{"formula": "KAm(SO₄)₂", "sg": "P1̄", "xc": "r2SCAN shifted to the HSE06 gap", "optical absorption edge at 1 μm⁻¹ (direct transitions only) [eV]": 3.47, "calculated absorption edge offset above E_g [eV]": 0.03, "optical absorption edge at 10 μm⁻¹ (direct transitions only) [eV]": 5.75, "direct absorption coefficient at 589 nm [per μm]": 0.00, "maximum theoretical PV efficiency for a 0.5-micrometer-thick absorber (direct absorption only) [%]": 1.1}